Computed values

an O vacancy with added 2 F near the interface of SiO2 on the polar faces of 4H-SiC, 2.6 Å into the amorphous SiO2 from interface 1, the Si face, (0001), of 4H-SiC against SiO2
functional: HISS
remark: one site in one model; not checked against measurements
ΔEr for passivation at EF = (Ec + Ev)/2 of 4H-SiC (atoms exchanged with F2 molecules, negative = exothermic): -9.10 eV
passivation reaction energy (negative if exothermic) from 2 HF, releasing H2 (Fermi level at mid-gap of 4H-SiC): -3.02 eV

O vacancy with added 2 F near the interface of HfO2/SiO2 on Si(001), 0.1 Å into the amorphous SiO2 from interface 1, the upper (001) face of Si against SiO2
functional: r²SCAN
remark: one site in one model; not checked against measurements
reaction energy ΔE for passivation with a reservoir of F2 molecules (Fermi level in the middle of the silicon band gap, negative when exothermic): -8.06 eV
passivation reaction energy (negative if exothermic) from 2 HF, releasing H2 (Fermi level at mid-gap of Si): -2.43 eV

Ga dangling bond (backed by two As and one O) with added F near the interface of Al2O3 on Ga-terminated GaAs(001), 0.5 Å into the GaAs from interface 2, the lower cation-terminated (001) face of GaAs against Al2O3
functional: HSE
remark: one site in one model; the site was built around H, so may be tight; a lower structure may be missing; not checked against measurements
passivation energy referenced to molecular F2 (negative = exothermic, EF at mid-gap of GaAs): -4.42 eV
reaction energy of passivation by HF with 1/2 H2 released (negative if exothermic), EF at mid-gap of GaAs: -1.52 eV

an O vacancy with added 2 F near the interface of amorphous SiO2 on amorphous InGaZnO4, 6.3 Å into the amorphous InGaZnO4 from interface 2
functional: HSE
remark: one site in one model; an unsure charge correction; a lower structure may be missing; its depth differs with its charge; not checked against measurements
passivation reaction energy referenced to F2 molecules, with the Fermi level at mid-gap of amorphous InGaZnO4 (negative = exothermic): -4.44 eV
ΔE_rxn for passivation from 2 HF releasing H2 (exothermic negative), at mid-gap EF of amorphous InGaZnO4: 1.37 eV

W_Ga-F complex near the a-HfO2/a-InGaZnO4 interface, 1.4 Å into the amorphous InGaZnO4 from interface 1
functional: HSE
remark: one site in one model; includes a wider rearrangement of the stack; not checked against measurements
passivation reaction energy referenced to F2 molecules, with the Fermi level at mid-gap of amorphous InGaZnO4 (negative = exothermic): -1.07 eV
ΔE_pass for HF → passivated defect + 1/2 H2, EF at midgap of a-InGaZnO4 (negative = exothermic): 1.83 eV

complex of one oxygen vacancy and 2 fluorine atoms near the interface of amorphous SiO2 with the β-Ga2O3(-201) substrate, 1.0 Å into the β-Ga2O3 from interface 1
functional: HSE
remark: one site in one model; not checked against measurements
passivation reaction energy (negative if exothermic) exchanging atoms with F2 molecules (Fermi level at mid-gap of β-Ga2O3): -6.13 eV
passivation reaction energy (negative if exothermic) from 2 HF, releasing H2 (Fermi level at mid-gap of β-Ga2O3): -0.32 eV

an O vacancy with added F near the interface of amorphous Al2O3 on amorphous SiO2, 0.5 Å into the amorphous SiO2 from interface 1
functional: HISS
remark: one site in one model; includes a wider rearrangement of the stack; not checked against measurements
passivation reaction energy referenced to F2 molecules, with the Fermi level at mid-gap of amorphous Al2O3 (negative = exothermic): -5.63 eV
ΔE_pass for HF → passivated defect + 1/2 H2, EF at midgap of a-Al2O3 (negative = exothermic): -2.59 eV